Q: What does r2SCAN+rVV10 give for CsRbCl6 in P2/m?
A: The electric field gradient Vzz at Cs is 4.77 ×10²¹ V/m², the (Vxx − Vyy)/Vzz at the Cs site is 0.02, the unsigned quadrupole coupling constant (QCC) of Cs is 0.396 MHz, the highest NQR transition frequency for Cs is 0.085 MHz, the electric field gradient Vzz at Rb is 2.74 ×10²¹ V/m² and the (Vxx − Vyy)/Vzz at the Rb site is 0.06.